First-principles data

Within r²SCAN, intermetallic Ta5Mo4Pd (#123) is found to have an ε_1 at 633 nm of -3.4 and an ε″(633 nm) of 26.